With DFT-HSE06, we obtain for Ni3 Rh2 in Immm, orthorhombic (remark: doubtful: it includes the strain energy of another functional's geometry) a formation enthalpy of -0.08 eV per atom.